Calculated properties

Q: What does r2SCAN+rVV10 give for LiUSn₂S₅ [No. 36]?
A: The distance between the nearest lithium and sulfur atoms is 2.39 Å, the distance between the nearest uranium and sulfur atoms is 2.60 Å and the distance between the nearest tin and sulfur atoms is 2.61 Å.

Task: estimate the r2SCAN result for NiPd₆Au₂ [No. 69].
Answer: distance between the nearest nickel and gold atoms 2.74 Å, distance between the nearest palladium and gold atoms 2.74 Å and nearest-neighbour Pd–Pd distance 2.75 Å

Task: estimate the r2SCAN result for Nd₆Si₄S₁₇ [No. 2].
Answer: distance between the nearest silicon and sulfur atoms 2.09 Å and distance between the nearest neodymium and sulfur atoms 2.77 Å

Q: What does r2SCAN+rVV10 give for Fr2SeO3 [P-3m1]?
A: The distance between the nearest oxygen and selenium atoms is 1.70 Å and the distance between the nearest francium and oxygen atoms is 2.96 Å.

Task: estimate the r2SCAN+rVV10 result for Na₄La₃NpTe₈ [No. 166].
Answer: distance between the nearest neptunium and tellurium atoms 3.18 Å, distance between the nearest lanthanum and tellurium atoms 3.22 Å and distance between the nearest sodium and tellurium atoms 3.25 Å

Q: What does r2SCAN give for CaNb2Al4 [I4/mmm]?
A: The nearest-neighbour Nb–Nb distance is 2.68 Å, the nearest-neighbour Al–Al distance is 2.75 Å and the distance between the nearest calcium and aluminum atoms is 3.01 Å.

Q: What does r2SCAN give for Hf3Pd12Zn [P4/mmm]?
A: The distance between the nearest hafnium and palladium atoms is 2.74 Å, the nearest-neighbour Pd–Pd distance is 2.77 Å and the distance between the nearest palladium and zinc atoms is 2.77 Å.

Task: estimate the r2SCAN+rVV10 result for ScSeI [No. 59].
Answer: distance between the nearest scandium and selenium atoms 2.68 Å and distance between the nearest scandium and iodine atoms 2.88 Å